First-principles data

Within r2SCAN+rVV10, P-4m2 CdZnTe2(100) [zincblende (110)] on Pnnm In4Te3(010) is found to have an ideal work of separation of 0.35 J/m2, a shortest nearest-neighbour distance across the interface of 2.63 Å and an interface dipole potential of 0.38 eV. Within r2SCAN+rVV10 with HSE06 band edges, P-62m TaN(10-10) on R-3m B(10-11) (remark: this method failed a lab check: a barrier's change between two metals on one substrate) is found to have an n-type Schottky barrier of 1.50 eV and a p-type Schottky barrier of 0.55 eV.